Simulation summary

hexagonal ZrMo<sub>6</sub>P<sub>4</sub> [P-6m2, No. 187], using the ZrFe<sub>6</sub>P<sub>4</sub> cell parameters by WC -> electronic density of states near the Fermi level (within about 0.4 eV) 0.667 states/eV per atom
trigonal Zr<sub>5</sub>Se<sub>6</sub>Te<sub>4</sub> [P-3m1, No. 164] by HSE06 -> electronic density of states near the Fermi level (within about 0.4 eV) 0.178 states/eV per atom
orthorhombic CaNi<sub>2</sub>Pd<sub>2</sub>Al<sub>6</sub> [Amm2, No. 38] by HSE06 -> electronic density of states near the Fermi level (within about 0.4 eV) 0.308 states/eV per atom
orthorhombic Hf<sub>4</sub>Au<sub>4</sub>BiSb<sub>3</sub> [Fmm2, No. 42] by LDA -> electronic density of states near the Fermi level (within about 0.4 eV) 0.495 states/eV per atom
MnGa2Al6 [P-62c] by HSE06 -> electronic density of states near the Fermi level (within about 0.4 eV) 0.143 states/eV per atom
parkerite-type Pd<sub>3</sub>Bi<sub>2</sub>Se<sub>2</sub>, -0.75% strain applied along the [001] axis by PBEsol -> electronic density of states near the Fermi level (within about 0.4 eV) 0.340 states/eV per atom, energy relative to the unstrained structure 0.196 meV per atom, applied uniaxial stress (σ > 0 for tension) -0.343 GPa
CrMoSi2C4 [P3m1] by PBEsol -> electronic density of states near the Fermi level (within about 0.4 eV) 0.303 states/eV per atom, spin polarisation of the electronic states near the Fermi level 15.23 %, largest local magnetic moment (spin contribution) 1.862 Bohr magnetons
Cr3C2 [Pnma], at 4.5 GPa by r²SCAN -> electronic density of states near the Fermi level (within about 0.4 eV) 0.643 states/eV per atom
delta-MoN [P6<sub>3</sub>mc, No. 186], at p = 10 GPa by SOGGA -> electronic density of states near the Fermi level (within about 0.4 eV) 0.389 states/eV per atom
HfZn3AlGa2 [C2/c] by r2SCAN+SOC -> electronic density of states near the Fermi level (within about 0.4 eV) 0.260 states/eV per atom
tetragonal Hf<sub>6</sub>CuAuAl<sub>4</sub> [I4/mmm, No. 139] by r²SCAN -> electronic density of states near the Fermi level (within about 0.4 eV) 0.658 states/eV per atom
orthorhombic BaAuZn [Cmcm, No. 63] by HSE06 -> electronic density of states near the Fermi level (within about 0.4 eV) 0.528 states/eV per atom
monoclinic Pd<sub>4</sub>AgAu<sub>2</sub> [C2, No. 5], C2-type ordering by LDA -> electronic density of states near the Fermi level (within about 0.4 eV) 1.096 states/eV per atom
trigonal Mn<sub>2</sub>Ga<sub>2</sub>Si [P-3m1, No. 164], ferromagnetic by vdW-DF2 -> electronic density of states near the Fermi level (within about 0.4 eV) 0.582 states/eV per atom, spin polarisation of the electronic states near the Fermi level 14.85 %, largest local magnetic moment (spin contribution) 1.991 Bohr magnetons
orthorhombic TaSnSi<sub>6</sub>C<sub>4</sub>Ge<sub>4</sub> [Amm2, No. 38] by HSE06 -> electronic density of states near the Fermi level (within about 0.4 eV) 0.212 states/eV per atom
Zr4Pt2NiPd [P1], P1 order with 67% unlike pairs by HSE06 -> electronic density of states near the Fermi level (within about 0.4 eV) 0.596 states/eV per atom
orthorhombic HfZrTa<sub>6</sub>Ge<sub>4</sub> [Amm2, No. 38] by r²SCAN -> electronic density of states near the Fermi level (within about 0.4 eV) 0.352 states/eV per atom
HfSc5Ru8In2 [P2/m] by r²SCAN -> electronic density of states near the Fermi level (within about 0.4 eV) 0.753 states/eV per atom, Hill shear modulus 74.12 GPa, Young's modulus E in the Hill approximation 193.6 GPa, Poisson's ratio (Hill) 0.306, longitudinal sound velocity v<sub>l</sub> (polycrystalline) 5.388 km s⁻¹, v<sub>t</sub> (polycrystal) 2.848 km s⁻¹
tetragonal Mn<sub>2</sub>Rh<sub>5</sub>Cu [I4/mmm, No. 139], at p = 12 GPa by r²SCAN (remark: not the ground state) -> electronic density of states near the Fermi level (within about 0.4 eV) 1.040 states/eV per atom, spin polarisation of the electronic states near the Fermi level -0.73 %, largest local magnetic moment (spin contribution) 3.500 Bohr magnetons
orthorhombic RhSn<sub>2</sub> [Fddd, No. 70] by N12 -> electronic density of states near the Fermi level (within about 0.4 eV) 0.473 states/eV per atom
monoclinic Ta<sub>2</sub>MoAl<sub>7</sub>Co [Cm, No. 8] by PBEsol+SOC -> electronic density of states near the Fermi level (within about 0.4 eV) 0.439 states/eV per atom
orthorhombic TiPdGe [Pnma, No. 62], -0.5% strain applied along the [001] axis by BEEF-vdW (remark: doubtful: the average over energy may be far from the value at the Fermi level itself, and can even change the other way) -> electronic density of states near the Fermi level (within about 0.4 eV) 0.497 states/eV per atom
orthorhombic Ti<sub>3</sub>CrCN [Amm2, No. 38], parallel magnetic moments by HSE06 -> electronic density of states near the Fermi level (within about 0.4 eV) 0.308 states/eV per atom, spin polarisation of the electronic states near the Fermi level -15.46 %, largest local magnetic moment (spin contribution) 1.737 Bohr magnetons
Nb2Sn3Ge [Fdd2], +2.4% uniaxial strain along [001], other dimensions held by r2SCAN+D3(BJ) -> electronic density of states near the Fermi level (within about 0.4 eV) 0.501 states/eV per atom